A (11-20) slab of W2Al (space group No. 164) (13.3-Å-thick slab) was studied in HSE06 (remark: doubtful: it includes the strain energy of another functional's geometry), where its surface energy γ equals 2.78 J/m². The (110) surface of CoPt2 (space group I4/mmm) (3.8 Å film) was studied in r²SCAN, where its surface energy γ equals 2.24 J/m².